Calculated properties

* Rh2RuHf3 in #123, at a pressure of 8 GPa: r2SCAN dilatation ΔV/V -3.627 %
* Ga3BN2P2 in P3m1, at 9 GPa: r2SCAN dilatation ΔV/V -6.423 %
* Mo3Nb5 in #123, at a pressure of 20 GPa: r2SCAN dilatation ΔV/V -7.806 %
* NaLaTi2O6 in P4/mmm, at 7.5 GPa: r2SCAN dilatation ΔV/V -3.495 %
* Fe5ZrSc4 in #123, at a pressure of 4 GPa: r2SCAN (remark: doubtful: the run may have ended in a false, metastable or unconverged electronic or spin state) dilatation ΔV/V -8.724 %
* Ge2SiC in #166, at a pressure of 0.5 GPa: r2SCAN+rVV10 dilatation ΔV/V -0.551 %
* ZnPb2MgS4 in #82, at a pressure of 1 GPa: PBEsol (remark: doubtful: the cells may differ in a second way, such as a distortion that only some of them made, so their differences needn't come from the stated change) dilatation ΔV/V -14.57 %
* HgZn5Se3Te3 in #156, at a pressure of 1.5 GPa: r2SCAN dilatation ΔV/V -2.658 %